First-principles data

Within TASK, a (001)-oriented surface of TiTaSn intermetallic in I4/mmm (slab thickness = 21.9 Å) is found to have a vacuum work function of 3.70 eV.
A (010)-oriented surface of NbRu2NiAl2 intermetallic in Amm2 (slab thickness = 6.3 Å) was studied in vdW-DF3-opt1, where its vacuum work function equals 4.75 eV.
Within DFT-r2SCAN, a (001) film of WPd4 (about 8 Å thick, with Ni for the outermost Pd) is found to have a vacuum work function of 4.67 eV.
A (110) film of PdNi4 (about 8 Å thick ({210} on the underlying cubic axes), with Pt for the outermost Ni) was studied in DFT-HSE06, where its vacuum work function equals 4.82 eV.
Within DFT-PBEsol, a (10-10)-oriented surface of TaNbW4 intermetallic in P-3m1 (slab thickness = 11.7 Å) is found to have a vacuum work function of 4.27 eV.
A (10-10)-oriented surface of YAuIn intermetallic in P-62m (slab thickness = 6.6 Å) was studied in DFT-r2SCAN, where its vacuum work function equals 3.46 eV.
A (11-20) thin film of Ba6Pd2Zn intermetallic (thickness t ≈ 8 Å (ordered-cell indices), Sr substitution at the outermost Ba sites) was studied in DFT-r2SCAN, where its vacuum work function equals 2.38 eV.
Within DFT-HSE06, a (100)-oriented surface of SrIrCoB2 (strontium iridium cobalt boride) in I-4m2 (slab thickness = 3.7 Å) (remark: doubtful) is found to have a vacuum work function of 4.57 eV.